First-principles data

According to DFT-PBEsol, CuCdSi (copper cadmium silicide) [#69] has a heat of formation of 0.2 eV per atom.

At the DFT-PBEsol level, Ba₂YCu₅S₆ (barium yttrium copper sulfide) [#12] shows a directionally averaged hole effective mass (harmonic mean) of 0.717 m_e.

At the MACE-MPA-0 (machine-learned potential) level, PdNi₇Si₈ (palladium nickel silicide) [#8] (-2% biaxial strain in the (001) plane) shows an E(ε) − E(0) of 7.770 meV per atom and an average in-plane stress (σ_xx + σ_yy)/2 (tensile > 0) of -5.110 GPa.

At the DFT (r2SCAN) level, TaVMoO₈ (tantalum vanadium molybdenum oxide) [#8] (-1% uniaxial strain along [001]) shows a directionally averaged hole effective mass (harmonic mean) of 2.280 m_e, an E(ε) − E(0) of 0.538 meV per atom and a uniaxial stress (tension positive) of -1.306 GPa.